{"compound": "Ba3Ti2SnO9", "space_group": "Cmmm", "system": "+2.4% uniaxial strain along [100], other dimensions held", "method": "r2SCAN+D3(BJ)-ATM", "strain energy [meV atom⁻¹]": 7.498, "σ_uniaxial (tensile > 0) [GPa]": 7.449}
{"compound": "HfMoN2", "space_group": "P3m1, no. 156", "system": "cell parameters taken from TiMoN2", "method": "DFT-PBE", "density of states within about 0.2 eV of the Fermi energy [states/eV per atom]": 0.476}
{"compound": "InGa2AlSe6", "space_group": "R3, no. 146", "system": "under uniaxial strain of -2% in the [0001] direction", "method": "PET-MAD-S 1.6 (machine-learned potential)", "strain energy [meV atom⁻¹]": 2.737, "σ_uniaxial (tensile > 0) [GPa]": -1.925}
{"compound": "Cu2AlGaO4", "space_group": "Imm2", "method": "SCAN", "remark": "doubtful: it includes the strain energy of another functional's geometry", "formation energy [eV per atom]": -1.9}
{"compound": "Co2Si", "space_group": "P6_3/mmc, no. 194", "system": "at 16 gigapascals", "method": "DFT-PBEsol", "density of states within about 0.2 eV of the Fermi energy [states/eV per atom]": 0.802}
{"compound": "RuWO5", "space_group": "Amm2", "system": "+1.5% biaxial strain in the (100) plane", "method": "DFT-PBEsol", "distance from oxygen to the furthest atom in its first coordination sphere [Å]": 2.106, "out-of-plane strain ε_⊥ for the (100) orientation [%]": -0.158}
{"compound": "MgPb2TeO6", "space_group": "Fm-3m", "system": "+1.5% biaxial strain in the (001) plane, other dimensions held", "method": "DFT-PBEsol", "lowest q = 0 optical phonon frequency ν_opt (minus sign if imaginary) [cm-1]": -124.6}
{"compound": "Hf2Ti2C3N", "space_group": "R-3m, no. 166", "method": "WC", "density of states within about 0.2 eV of the Fermi energy [states/eV per atom]": 0.147}
{"compound": "chalcopyrite BeSiN2", "space_group": "I-42d", "system": "-1.2% uniaxial strain along [001]", "method": "DFT-PBE", "computed energy gap [eV]": 3.4}
{"compound": "MoSSe", "system": "2D slab", "method": "DFT (LDA)", "remark": "doubtful", "IP [eV]": 6.2}
{"compound": "InGaAs2", "space_group": "P4/mmm", "method": "LAK", "remark": "doubtful: it includes the strain energy of another functional's geometry", "formation energy [eV per atom]": 0.3}
{"compound": "Lu2NiSi3", "space_group": "Pnnm", "method": "DFT-PBE", "largest on-site spin moment [Bohr magnetons]": 0.000}